Computed values

MgZn4O5 (space group I-4), (100) surface, 7.2 Å film | GGA-PBE (remark: doubtful: it includes the strain energy of another functional's geometry) | E_surf: 1.82 J/m2
TiWV2 (space group Fm-3m, no. 225), (110) face, film thickness 4.3 Å | SevenNet-0 (machine-learned potential) | E_surf: 2.44 J/m2